First-principles data

We ran DFT (r2SCAN) on a random alloy of CuGa0.5B0.5Se2 [I-42d] and found that its mean separation between nearest-neighbor gallium and selenium atoms is 2.41 Å and its mean separation between nearest-neighbor boron and selenium atoms is 2.11 Å. When a chemically disordered alloy of Cd0.244Ge0.756Te [R3m, rhombohedral] is calculated with r2SCAN+rVV10, the mean separation between nearest-neighbor germanium and tellurium atoms is 3.01 Å and the mean separation between nearest-neighbor cadmium and tellurium atoms is 3.04 Å. When a chemically disordered alloy of Sn0.514Pb0.486Te [Fm-3m, cubic] is calculated with r2SCAN+rVV10, the mean separation between nearest-neighbor lead and tellurium atoms is 3.23 Å and the mean separation between nearest-neighbor tin and tellurium atoms is 3.19 Å. When a random alloy of Zr4.333Nb1.667Ni16Ge7 [Fm-3m] is calculated with DFT (r2SCAN), the mean separation between nearest-neighbor zirconium and nickel atoms is 2.79 Å, the mean separation between nearest-neighbor zirconium and germanium atoms is 2.93 Å, the mean separation between nearest-neighbor niobium and nickel atoms is 2.76 Å and the mean separation between nearest-neighbor niobium and germanium atoms is 2.90 Å.